SiH₂F₂(a) → SiHF₂(a) + H(a) on the Rh(111) facet by r²SCAN+rVV10//rev-vdW-DF2 (remark: the same calculation in rev-vdW-DF2 missed its lab check; it probably has a faster way to split; no saddle was found on the path; the slab's lower magnetic state isn't used; a reactant or product has no intact minimum) -> highest energy on the proposed pathway, relative to the vapour-phase reactant -0.25 eV
amorphous indium gallium zinc oxide with an atomic ratio of In:Ga:Zn = 2:1:1, Ga atom (neighbours O at 1.80, 1.83, 1.86 and 1.89 Å; nearest metal Ga at 3.13 Å; 2.51 Å from the defect) at interstitial H (charge +1; as a hydroxyl; nearest metals Ga at 2.5 Å, In at 2.7 Å, In at 3.0 Å, In at 3.3 Å and Zn at 3.5 Å) by HSE06 ΔSCF on r²SCAN geometries (remark: not checked against measurements; a learned potential made the glass; without the cell's charged background, about 0.2 eV higher per unit of positive charge) -> ΔE_B(Ga 2p) with respect to the pristine-film Ga average 0.56 eV